First-principles data

orthorhombic TiBa₂OS₃ (space group Immm); DFT-r2SCAN; formation energy from the elements: -2.40 eV/atom